## BaNb2O3(PO4)2 (R-3c), at 300 K
DFT-r2SCAN results
phonon thermal conductivity along the a axis: 1.7 W/(m K)
lattice thermal conductivity along the b axis: 1.7 W/(m K)
c-axis lattice thermal conductivity: 1.2 W/(m K)

## tetragonal B2SeS2 (I41md), for T = 300 K
DFT-r2SCAN results
phonon thermal conductivity along the a axis: 16 W/(m K)
lattice thermal conductivity along the b axis: 16 W/(m K)
c-axis lattice thermal conductivity: 17 W/(m K)

## rhombohedral ordered Ba0.8Ca0.2Se (R-3m), for T = 300 K
r²SCAN+rVV10 results
wavenumber below which vibrational modes carry 50% of the heat current: 54 cm⁻¹
wavenumber below which vibrational modes carry 90% of the heat current: 98 cm⁻¹

## trigonal RbK2GdV2O8 (P-3m1)
DFT-r2SCAN results
theoretical smallest direct band-gap energy Eg,dir: 3.84 eV

## FeV2O6 (C2/m), at 300 K
r²SCAN+U results
third- to second-order force ratio F3/F2 in percent at classical thermal displacements: 15
100 × τ_4ph⁻¹/τ_total⁻¹ for heat-carrying modes: 8
coherence contribution to lattice thermal conductivity in percent: 10

## trigonal ordered Ga0.5Al0.5N (P3m1)
DFT-r2SCAN results
percent a-axis strain at 1% volumetric strain: 0.33
percent c-axis strain at 1% volumetric strain: 0.34

## monoclinic NaEr(PO4)F (C2/m)
DFT-r2SCAN results
one-dimensional rms displacement of Na atoms at 0 K: 0.074 Å
one-dimensional rms displacement of Er atoms at 0 K: 0.029 Å
one-dimensional rms displacement of P atoms at 0 K: 0.038 Å
one-dimensional rms displacement of O atoms at 0 K: 0.059 Å
one-dimensional rms displacement of F atoms at 0 K: 0.061 Å

## AgMgInSe3 (Cm), at 300 K
r²SCAN+rVV10 results
median phonon MFP for thermal transport: 12 nm
median vg (heat carriers): 1.6 km/s
median lifetime of the phonons responsible for heat conduction: 8.4 ps